Calculated properties

Calculations on Mn substituting for Ir in IrAlF6 (space group R-3) (1 in 4) with mBEEF (remark: doubtful: it includes the strain energy of another functional's geometry) yield a ΔE_sub of -5.65 eV.
With PBEsol, we obtain for the O(N) defect (next to 2 Al and 2 Ga) in Ga2Al2NP3 (space group Pm) (on 1 of 4 sublattice sites) a ΔE_sub of -1.70 eV.
With SevenNet-l3i5 (machine-learned potential), we obtain for Ga substituting for Ge (site 2 of 9) in Sn2Ge9Si5 (space group Cm) (1 in 27) a ΔE_sub of 0.14 eV.
With HSE06, we obtain for the Pb(Ag) defect in La4Pt3Ag (space group Pmm2) (on 1 of 4 sublattice sites) a ΔE_sub of -0.62 eV.
With r2SCAN, we obtain for the Hg(In) defect (site 2 of 3) in diindium trisulfide (space group I4_1/amd) (on 1 of 16 sublattice sites) a ΔE_sub of 2.38 eV.
With vdW-DF-cx, we obtain for the I(Se) defect (5-fold site) in CaY2Se4 (space group P2/m) (on 1 of 16 sublattice sites) (remark: doubtful: it includes the strain energy of another functional's geometry) a ΔE_sub of 0.67 eV.
Calculations on the In(Pb) defect in FrPbF3 (space group R3c) (on 1 of 6 sublattice sites) with PBEsol yield a ΔE_sub of 0.89 eV.
With LDA, we obtain for the In(Pb) defect (next to 3 Se) in PbCdSeTe (space group P1) (on 1 of 9 sublattice sites) (remark: doubtful: it includes the strain energy of another functional's geometry) a ΔE_sub of 0.19 eV.
With vdW-DF2, we obtain for H substituting for Ga in InGaZnO4 (space group R3m) (1 in 4) (remark: doubtful: it includes the strain energy of another functional's geometry) a ΔE_sub of 5.27 eV.
With r2SCAN, we obtain for the Pd(Au) defect (site 1 of 3) in La2Au4Al3Si (space group P-4m2) (on 1 of 16 sublattice sites) a ΔE_sub of -0.25 eV.
Calculations on Cu substituting for Zn (site 1 of 2) in Zn2SnSiAs4 (space group I-4) (1 in 8) with PBEsol (remark: doubtful) yield a ΔE_sub of 0.76 eV.
Calculations on the Hf(Mo) defect (site 1 of 5) in TaWMo5 (space group I4mm) (on 1 of 25 sublattice sites) with r2SCAN yield a ΔE_sub of 0.80 eV.
With PBEsol, we obtain for the Ag(Pt) defect in ScRh2PtB (space group P2/m) (on 1 of 6 sublattice sites) a ΔE_sub of 1.96 eV.
With r2SCAN, we obtain for the Cs(K) defect in K2CdO2 (space group Pbcn) (on 1 of 16 sublattice sites) a ΔE_sub of 0.29 eV.
With r²SCAN+SOC, we obtain for the Se(Sb) defect in Ga4NP2Sb (space group Pmm2) (on 1 of 4 sublattice sites) a ΔE_sub of -1.25 eV.
Calculations on Zr substituting for Nb (site 3 of 3) in Nb5Ru6Pt (space group C2/m) (1 in 10) with PET-OMat-S (machine-learned potential) yield a ΔE_sub of -0.71 eV.